LAK on r2SCAN geometries gives an O atom (bonded to 1 Ga and 2 Zn; 3.21 Å from the defect) at interstitial H (charge +1; as a hydroxyl; nearest metals Zn at 2.3 Å, Zn at 2.4 Å, In at 2.6 Å, Zn at 2.7 Å and Ga at 2.9 Å) in low-density amorphous structure of InGaZnO4 at 4.75 grams per cubic centimetre (remark: such values missed their lab check; a learned potential made the glass; the sign means little, as η is near 1) a ¹⁷O quadrupole coupling C_Q (eQV_zz/h) of -4.56 MHz.